First-principles data

r2SCAN meta-GGA gives Hf6NSc [C2/c, #15] a formation energy of -0.52 eV/atom.